Computed values

r²SCAN+U gives βII-lithium iron silicate an electron effective mass along the c axis of 0.62 m_e, an effective mass of electrons along the crystallographic b axis of 0.65 m_e and an effective mass of electrons along the crystallographic a axis of 0.93 m_e.
DFT (r2SCAN) gives tetragonal Zr₈Y (space group No. 139) an average Bader volume of Y of 18.7 Å^3 and an average Bader volume of Zr of 24.8 Å^3.
DFT (r2SCAN) predicts that cubic Ga₂Ni₂₁B₆ (space group No. 225) has a DOS at the Fermi level of 0.53 per eV per atom.
r²SCAN+U shifted to the HSE06 gap gives O'3-sodium nickel oxide (space group No. 12) a n (λ = 589 nm, E at 14° to c) of 2.07, a RI at 589 nm (vibration direction 35° from a) of 2.43 and a refractive index along the b axis at 589 nm of 2.70.